{"compound": "a free-standing (011) film of 7 cation layers cut from non-polar orthorhombic (Pbcn) HfO2", "system": "indexed on a 4.9 × 5.7 × 5.2 Å cell, bare", "method": "r2SCAN+rVV10", "remark": "not checked against measurements", "cation Bader charge averaged over cation layer 1 on both sides (layer 1 = outermost) [e]": 2.56, "cation Bader charge averaged over cation layer 2 on both sides (layer 1 = outermost) [e]": 2.63, "cation Bader charge averaged over cation layer 3 on both sides (layer 1 = outermost) [e]": 2.66, "cation Bader charge averaged over cation layer 4 on both sides (layer 1 = outermost) [e]": 2.66}
{"compound": "substrate-free ZrO2 film 8 cation layers thick, cut parallel to the (011) plane of the monoclinic P21/c crystal", "system": "with 4 H2O taken up on each face per 38 Å² cell", "method": "r2SCAN+rVV10", "remark": "not checked against measurements", "cation Bader charge averaged over cation layer 1 on both sides (layer 1 = outermost) [e]": 2.70, "cation Bader charge averaged over cation layer 2 on both sides (layer 1 = outermost) [e]": 2.68, "cation Bader charge averaged over cation layer 3 on both sides (layer 1 = outermost) [e]": 2.67, "cation Bader charge averaged over cation layer 4 on both sides (layer 1 = outermost) [e]": 2.67}
{"compound": "a free-standing (010) film of 6 cation layers cut from polar orthorhombic (Pca21) Hf0.5Zr0.5O2", "system": "polar axis c, Hf and Zr in alternate planes, bare", "method": "r2SCAN+rVV10", "remark": "not checked against measurements", "cation Bader charge averaged over cation layer 1 on both sides (layer 1 = outermost) [e]": 2.58, "cation Bader charge averaged over cation layer 2 on both sides (layer 1 = outermost) [e]": 2.66, "cation Bader charge averaged over cation layer 3 on both sides (layer 1 = outermost) [e]": 2.67}